r2SCAN + dilute-defect thermodynamics run on Al6Re in Cmcm, 0.2 at.% excess Al (remark: this method missed its lab check on diffusion in compounds; a lower path may exist) finished: c-axis effective activation energy for diffusion mediated by Re interstitials at 300 °C, E_f + Em = 5.48 eV